| formula | symmetry | case | measured | method | remark | result |
|---|---|---|---|---|---|---|
| Ge2TaNb3Te8 | P1 | - | - | r2SCAN+rVV10 | - | density ρ 7.30 g cm⁻³; decomposition energy ΔEd (compound minus competing phases) -1 meV/atom; cohesive energy (E_coh) 4.58 eV atom⁻¹ |
| Cs2(N3)I(101) surface | I4/mmm | - | - | r2SCAN+rVV10 | - | surface energy γ 0.28 J/m^2 |
| Pa3O(011) surface | Immm | - | - | r2SCAN | - | work function Φ 3.29 eV |
| Rb4Mg2S5 | P1 | - | - | r2SCAN+rVV10 | - | density ρ 2.75 g cm⁻³; decomposition energy ΔEd (compound minus competing phases) 50 meV/atom; cohesive energy (E_coh) 3.38 eV atom⁻¹ |
| Cu2SiO3 | Cmc2_1 | - | - | B3LYP | - | mean atomic volume 13.4 Å3/atom |
| LiEuN | P4_2/mmc | - | - | r2SCAN | - | theoretical band gap 0.00 eV |
| Cs2In2SiSe6 | I4/mcm | - | - | r2SCAN+rVV10 | - | ΔEf -0.98 eV atom⁻¹ |
| Al4GeC4 | Pnnm | (110) surface | - | r2SCAN | may be polar | surface energy γ 2.24 J/m^2 |
| GaSi3C3N(010) surface | Pm | - | - | r2SCAN | - | ionization potential (IP) 5.02 eV |
| Sc2MnRh | Fm-3m | (210) surface | - | r2SCAN | - | work function Φ 3.32 eV |
| magnesium boron nitride | P4/mmm | point defect Li_Mg | - | the study of a defect (r2SCAN, against HSE06's band edges, with one trapped carrier's self-interaction removed) | - | defect formation energy at mid-gap under the most favorable growth conditions 0.48 eV |
| Cu4Mg3WO8 | R-3m | - | - | HSE06 | - | ΔEf -1.75 eV atom⁻¹ |
| Rh3SnBi | Pnma | - | - | r2SCAN | - | mean atomic volume 18.1 Å3/atom |
| Mg3Hf5O13 | P1 | (101) surface | - | r2SCAN | - | surface energy γ 1.51 J/m^2 |
| Ag3HgRu4O12 | R3m | - | - | r2SCAN | - | shear modulus of elasticity 69 GPa; Young modulus 178 GPa |
| RbHf12B16Bi7 | P3m1 | - | - | r2SCAN+rVV10 | - | mean atomic volume 16.7 Å3/atom |
| K2Ba5F12 | R-3m | compare: mixture | - | RPBE | - | bandgap computed using the RPBE functional 5.69 eV |
| LiCdGaS3(010) surface | Pnnm | - | - | r2SCAN+rVV10 | - | semi-local DFT ionization potential (IP) 6.63 eV; semilocal electron affinity χ = E_vac − EC 4.98 eV |
| Pt6Ag9F2 | P-31m | - | - | r2SCAN | - | ΔEf -0.28 eV atom⁻¹ |
| V13S24 | R-3 | - | - | r2SCAN | - | net magnetic moment μ 0.46 μB per atom |
| PbCdBr4 | P2/c | - | - | r2SCAN+U, scaled to measurement | - | Mn²⁺ emission energy (r2SCAN+U) 2.00 eV |
| bismuth copper oxyselenide | P4/nmm | - | - | r2SCAN | - | net magnetic moment μ 0.00 μB per atom |
| Na2SiO3 | Cmc21 | - | - | derived from the study of a defect (r2SCAN, against HSE06's band edges), and from the study of self-trapping (r2SCAN, with the carrier's self-interaction removed) | - | energy change on substituting a proton for a hole -0.60 eV |
| CsSn2Br5 | I4/mcm | - | - | r2SCAN+rVV10 | - | shear modulus of elasticity 9 GPa; Young modulus 23 GPa |
| Cs2TiTeS2 | Cmcm | - | - | r2SCAN | - | mean atomic volume 34.4 Å3/atom |
| TaFeSi2 | Pbam | - | - | r2SCAN | - | ΔEf -0.43 eV atom⁻¹ |
| NaCa11Sb6 | P4/nmm | - | - | r2SCAN+rVV10 | - | density ρ 3.52 g cm⁻³; decomposition energy ΔEd (compound minus competing phases) 56 meV/atom; cohesive energy (E_coh) 3.36 eV atom⁻¹; N(EF) 0.03 per eV per atom |
| SrLa3Cu2N4 | Amm2 | - | - | r2SCAN | - | mean atomic volume 17.5 Å3/atom |
| Ca2AgSb | Fm-3m | neutral point defect Vac_Ag, Ag-rich | - | r2SCAN+rVV10 | - | energy of formation 0.07 eV |
| tungsten disulfide | P-62c | - | WS2 (C7, P63/mmc): density 7.5 g/cm³ | r2SCAN+D4 | - | density ρ 7.23 g cm⁻³; decomposition energy ΔEd (compound minus competing phases) 12 meV/atom |
| ScZr2Ni2(01-12) surface | R-3 | no spin | - | r2SCAN | - | surface energy γ 1.71 J/m^2 |
| CoMnO2 | I-42d | - | - | r2SCAN+U | - | bulk modulus B 131 GPa |